Crystal & Space group & Theory & Remark & CBM effective mass [m_0] \\
\hline
RbSnGaF6 (rubidium tin gallium fluoride) & P1, No. 1 & PBEsol & - & 0.98 \\
In3AlAs3Sb & Pmm2 & r2SCAN & - & 0.03 \\
Mg3ZnSe4 (magnesium zinc selenide) & P-43m, No. 215 & LDA & - & 0.16 \\
HK2RbTe & P4/mmm, No. 123 & r2SCAN & - & 0.46 \\
MgCdZnTeO6 & R3 & EV93 & - & 0.29 \\
CdS2SeTeZn3 & Cm, No. 8 & PBEsol & - & 0.10 \\
GaAl4As5 (gallium aluminum arsenide) & I-4, No. 82 & MN15-L & doubtful & 0.32 \\
BaInSb (barium indium antimonide) & P3m1, No. 156 & rSCAN & - & 0.32 \\
Na2ThAs2 & P-3m1 & mTASK & - & 0.78 \\
AsGaSe4 & P-42c, No. 112 & rVV10 & - & 0.66 \\
GeMgN2 & R-3m, No. 166 & r2SCAN & - & 0.22 \\
MgLu2HfO6 (magnesium lutetium hafnium oxide) & R-3, No. 148 & TASK & - & 0.72 \\
Ag2NaInBr4 (silver sodium indium bromide) & P2/m, No. 10 & r2SCAN & - & 0.51 \\
Mg3TeS2 & Cmc21 & r2SCAN & - & 0.24 \\
ClF2Rb & R-3m, No. 166 & PBEsol & - & 1.33 \\
B2NP & Pmn21, No. 31 & TASK & - & 0.57 \\